DFT results

compound, symmetry, case, method, remark, result
LaTaO4, I41/amd, -, r2SCAN meta-GGA, -, "lowest zone-centre optic mode frequency (negative when imaginary) 80.59 cm^-1; average lattice thermal conductivity at 300 K 5.616 W/mK; κL (⊥ c, 300 K) 4.827 W/mK; lattice thermal conductivity parallel to c (300 K) 7.194 W/mK; Tr(κL)/3 at 300 K with zero isotopic mass variance 5.619 W/mK"
Ga1 In3 N7 Sc3, R3m, "+1% biaxial strain in the (0001) plane, other dimensions held", GGA-PBEsol, -, lowest zone-centre optic mode frequency (negative when imaginary) 63.29 cm^-1
Al1 Na1 S4 Sn1, I-4, -, HISS, -, lowest zone-centre optic mode frequency (negative when imaginary) 91.12 cm^-1
CsNaMoCl6, P312, "+2.4% biaxial strain in the (0001) plane, other dimensions held", r2SCAN meta-GGA, -, lowest zone-centre optic mode frequency (negative when imaginary) 24.48 cm^-1
Au3 Mg2 Sc2 Zn1, P-4m2, -, PET-OMat-S (machine-learned potential), -, lowest zone-centre optic mode frequency (negative when imaginary) 38.02 cm^-1
Pb1 Zn5, R32, on the lattice of Ni5Pb, GGA-PBEsol, -, lowest zone-centre optic mode frequency (negative when imaginary) -31.07 cm^-1
As1 B2 Nb1 Ta2, Amm2, on the lattice of Ta2NbAsP2, HSE06 hybrid DFT, -, lowest zone-centre optic mode frequency (negative when imaginary) -148.7 cm^-1
molybdenum phosphide (MoP), Pnma, -, PET-OMAD-S (machine-learned potential), -, lowest zone-centre optic mode frequency (negative when imaginary) 175.7 cm^-1
ordered In0.5GaAl0.5O3, R-3, -, r2SCAN meta-GGA, -, lowest zone-centre optic mode frequency (negative when imaginary) 116.1 cm^-1; ⟨ε∞⟩ 3.724; mean long-wavelength refractive index 1.930; optical anisotropy Δn (ne − no) -0.155
Mg3 S2 Se4 Zn3, Cm, "+2% uniaxial strain along [010], other dimensions held", r2SCAN meta-GGA, -, lowest zone-centre optic mode frequency (negative when imaginary) 55.89 cm^-1
Na2Sc2S3Te, C2, -, r2SCAN meta-GGA, doubtful: it relaxed to a cell whose proportions differ from the given one's by over 8%, lowest zone-centre optic mode frequency (negative when imaginary) 65.55 cm^-1; ⟨ε∞⟩ 4.419; mean long-wavelength refractive index 2.102
Al3 Co2 Ni1, P4/mmm, -, GGA-PBEsol, -, lowest zone-centre optic mode frequency (negative when imaginary) 161.6 cm^-1
Ag1 Ca1 O4 P1, I-4, -, r2SCAN meta-GGA, -, lowest zone-centre optic mode frequency (negative when imaginary) 68.90 cm^-1; ⟨ε∞⟩ 2.644; mean long-wavelength refractive index 1.626; optical anisotropy Δn (ne − no) -0.015
selenium (Se), P3_121, +0.75% shear strain between [11-20] and [0001], rev-vdW-DF2, -, lowest zone-centre optic mode frequency (negative when imaginary) 121.8 cm^-1
F6 In1 La1, Fm-3m, "+2% biaxial strain in the (001) plane, other dimensions held", vdW-DF3-opt1, -, lowest zone-centre optic mode frequency (negative when imaginary) 46.81 cm^-1
ordered Hg0.75Zn0.25S0.25Te0.75, R3m, -, GGA-PBEsol, -, lowest zone-centre optic mode frequency (negative when imaginary) 16.69 cm^-1
Zr2C, P-3m1, -, HSE06 hybrid DFT, -, lowest zone-centre optic mode frequency (negative when imaginary) 180.9 cm^-1
Tl2 Zn1, I4/mcm, -, r2SCAN meta-GGA, doubtful: it relaxed to a cell whose proportions differ from the given one's by over 8%, lowest zone-centre optic mode frequency (negative when imaginary) 25.91 cm^-1
Ba1 La1 Te2, R-3m, -, r2SCAN meta-GGA, -, lowest zone-centre optic mode frequency (negative when imaginary) 82.97 cm^-1
TiNiAgAl, F-43m, at 8 GPa, r2SCAN meta-GGA, -, lowest zone-centre optic mode frequency (negative when imaginary) 126.2 cm^-1
Ba2 P1, Fm-3m, -, HSE06 hybrid DFT, -, lowest zone-centre optic mode frequency (negative when imaginary) 78.92 cm^-1
Ga6Si5, R-3c, -, GGA-PBEsol, -, lowest zone-centre optic mode frequency (negative when imaginary) 42.03 cm^-1
Pt1 Zn1 Zr1, P-62m, -, GGA-PBEsol, -, lowest zone-centre optic mode frequency (negative when imaginary) 90.39 cm^-1
ditantalum silicide (Ta2Si), P-3m1, -1% biaxial strain in the (10-10) plane, HSE06 hybrid DFT, -, lowest zone-centre optic mode frequency (negative when imaginary) 117.8 cm^-1
NbV2SiC4, P3m1, -, MACE-MPA-0 (machine-learned potential), -, lowest zone-centre optic mode frequency (negative when imaginary) 73.70 cm^-1
Al4GaP3Se3, Pmm2, -, GGA-PBEsol, -, lowest zone-centre optic mode frequency (negative when imaginary) 47.14 cm^-1
ordered CuAlSe1.5Te0.5, C2, -, r2SCAN meta-GGA, -, lowest zone-centre optic mode frequency (negative when imaginary) 63.17 cm^-1; ⟨ε∞⟩ 7.426; mean long-wavelength refractive index 2.725
2H-tungsten ditelluride, P6_3/mmc, -0.8% uniaxial strain along [0001], rVV10, -, lowest zone-centre optic mode frequency (negative when imaginary) 22.16 cm^-1
Au1 Br1 Rb2, Fm-3m, on the lattice of Cs2AuBr, r2SCAN meta-GGA, -, lowest zone-centre optic mode frequency (negative when imaginary) 42.29 cm^-1
CrB-type yttrium monosilicide, Cmcm, -4.5% uniaxial strain along [010], GGA-PBEsol, -, lowest zone-centre optic mode frequency (negative when imaginary) 157.1 cm^-1
D03 Fe3Ge, -, +2.4% uniaxial strain along [111], GGA-PBEsol, -, lowest zone-centre optic mode frequency (negative when imaginary) 202.8 cm^-1
chalcopyrite cadmium tin arsenide, -, +3% uniaxial strain along [110], DFT-LDA, -, lowest zone-centre optic mode frequency (negative when imaginary) 44.43 cm^-1